When La2Ni2Zn [Immm, no. 71] is calculated with r²SCAN, the Ni quadrupolar coupling constant CQ (absolute value) is 24.2 MHz, the highest nuclear quadrupole resonance frequency of nickel is 12.1 MHz, the principal component of the electric field gradient at the zinc site is 7.52 ×10²¹ V/m², the electric field gradient asymmetry η at the zinc nucleus is 0.63, the Zn quadrupolar coupling constant CQ (absolute value) is 22.2 MHz and the highest nuclear quadrupole resonance frequency of zinc is 6.23 MHz.